Calculated properties

| Crystal | Symmetry | System | expt. | Method | Result |
|---|---|---|---|---|---|
| monoclinic AgCrF5 (silver chromium fluoride) | C2/c | - | - | r2SCAN+U | largest atomic moment 2.30 μB; magnetisation 0.24 T; lead of parallel spins over the best other order 29 meV per magnetic atom |
| hexagonal CrWSi4N8 | P-6m2 | - | - | r2SCAN+rVV10 | magnetic moment 0.0 μB/atom |
| rhombohedral Hg2Ni3F12 (mercury nickel fluoride) | R-3 | - | - | r2SCAN+U | volume 13 Å³/atom |
| triclinic KGaSn2Se6 (potassium gallium tin selenide) | P1 | - | - | hybrid DFT (HSE06) | computed least direct gap 2.03 eV |
| tetragonal Ca3CdCr8O16 (calcium cadmium chromium oxide) | P-4m2 | - | - | r2SCAN+U | computed band gap 2.4 eV |
| orthorhombic RbPbCl3 (rubidium lead chloride) | Cmcm | - | - | r2SCAN+rVV10 | density 4.32 g/cm³; energy above competing phases 68 meV/atom; cohesive energy 3.32 eV/atom |
| Tl2Ag2SnTe4 | Ibam | - | - | r2SCAN+rVV10 | formation energy -0.2 eV/atom |
| monoclinic Tl4Ag2Se3 (thallium silver selenide) | C2/m | - | - | hybrid DFT (HSE06) | computed least direct gap 0.30 eV |
| MoBP | P63mc | no spin | - | DFT (r2SCAN) | density 6.51 g/cm³; cohesive energy 4.77 eV/atom; states at Fermi level 0.576 per eV per atom |
| cubic Lu2ZnSe4 (lutetium zinc selenide) | Fd-3m | - | - | HSE06+D3 | magnetic moment 0.0 μB/atom |
| tetragonal LiFeSe2 (lithium iron selenide) | I-42d | transition: Néel | - | r2SCAN linear response, Monte Carlo | Néel temperature by linear response 850 K |
| tetragonal BaSrMo2O6 (barium strontium molybdenum oxide) | P4/mmm | - | - | DFT (PBEsol) | formation energy -2.5 eV/atom |
| orthorhombic intermetallic AuIn2 | Cmce | - | AuIn2 (Fm-3m): density = 10.3 g/cm³ | DFT (r2SCAN) | density 10.35 g/cm³; energy above competing phases 43 meV/atom; cohesive energy 3.01 eV/atom; states at Fermi level 0.33 per eV per atom |
| monoclinic Sr2EuSnS4 (strontium europium tin sulfide) | P2/m | - | - | hybrid DFT (HSE06) | computed band gap 1.7 eV |
| TlAl2TeBr5 | P-1 | - | - | HSEsol | computed least direct gap 4.59 eV; computed band gap with spin-orbit coupling 4.28 eV; density 3.91 g/cm³; energy above competing phases 4 meV/atom |
| cubic CsRbPd2F6 (cesium rubidium palladium fluoride) | Fm-3m | - | - | r2SCAN+rVV10 | largest atomic moment 1.22 μB; magnetisation 0.00 T; lead of parallel spins over the best other order -387 meV per magnetic atom |